Simulation summary

the reaction RuH4(g) + e⁻ → RuH3⁺(g, rearranged) + H⁻(g) + e⁻ was studied in ωB97M-V//ωB97X-D3(BJ) (remark: not checked against measurements), where its reaction threshold energy from thermochemistry at 0 K equals 9.76 eV.
Within ωB97M-V/SMD//B3LYP-D4 with no outer waters, the aqueous conversion of [In(NH3)3(H2O)3]³⁺ (octahedral, singlet) to [In(NH3)3(H2O)4]³⁺ (pentagonal bipyramidal, singlet) (balanced with H2O(l)) (remark: not checked against measurements) is found to have a ΔG° at 25 °C of 21.1 kJ/mol.
the He + Ga system (two neutral atoms in free space) (sign convention: + for a positive Ga end, state: lowest found) was studied in scalar-relativistic r2SCAN, where its dipole moment μ at an interatomic distance of 2.2 Å equals -0.51 D, its dipole moment μ at an interatomic distance of 2.4 Å equals -0.34 D, its dipole moment μ at an interatomic distance of 2.6 Å equals -0.22 D and its dipole moment μ at an interatomic distance of 2.8 Å equals -0.14 D.
Within DFT-r2SCAN, an O atom (bonded to 1 In, 2 Ga and 1 Zn; 2.79 Å from the defect) at interstitial H (charge -1; as H on metal; nearest metals In at 1.8 Å, Ga at 2.7 Å, Ga at 2.7 Å, Zn at 2.8 Å and Zn at 2.9 Å) in amorphous phase of In-Ga-Zn-O with 1:3:2 cation stoichiometry (remark: not checked against measurements; a learned potential made the glass; usually not the lowest form at this charge; without the cell's charged background, about 0.2 eV higher per unit of positive charge; with the core hole its sign may differ) is found to have an initial-state ΔBE(O 1s) vs. the O mean in the defect-free film of 0.35 eV and an initial-state O 1s core-level binding energy shift relative to the same atom in the defect-free structure of -0.27 eV.
Within B2GP-PLYP-D3(BJ)//ωB97X-D3(BJ), the gas-phase dissociative electron attachment e⁻ + Mg(NH2)(OiPr) → Mg(OiPr) + NH2⁻ (remark: not checked against measurements) is found to have a reaction threshold energy from thermochemistry at 0 K of 2.83 eV.
Within r2SCAN+rVV10//rev-vdW-DF2, scission of surface-bound Ru(PF3)3 into surface-bound Ru(PF3)2 and PF3 on Ru(0001) (remark: this method puts whole depositions too far uphill) is found to have a reaction energy with each species adsorbed separately of -0.29 eV.
An O atom (bonded to 2 In and 1 Ga; to 1 In, 1 Ga and 1 Zn without the defect; 2.55 Å from the defect) at interstitial H (charge -1; as H on metal; nearest metals Zn at 1.6 Å, Ga at 1.8 Å, In at 3.1 Å, Ga at 3.2 Å and Ga at 3.2 Å) in amorphous phase of In-Ga-Zn-O with 1:2:1 cation stoichiometry was studied in DFT-r2SCAN (remark: such values missed their lab check; a learned potential made the glass; usually not the lowest form at this charge), where its ¹⁷O quadrupole coupling constant (C_Q) equals 5.81 MHz and its η_Q equals 0.19.
The reaction O-AlEt2* + H2O → O-AlEt(OH)* + C2H6 (co-reactant's ligand exchange; following O-H* + AlEt3 → O-AlEt2* + C2H6; the grafted Al is bonded to one O and one OH of the surface) on hydroxylated α-Al2O3(0001) surface (15.3 bridging OH nm⁻²) (1.37 nm² surface cell) was studied in transition-state theory on RPBE//r2SCAN+rVV10 (remark: r2SCAN+rVV10 missed its lab check on barriers), where its log10 of the rate constant in s⁻¹ from the adsorbed state at 300 °C equals 4.2 and its log10 of the rate constant in s⁻¹ from the adsorbed state at 400 °C equals 5.4.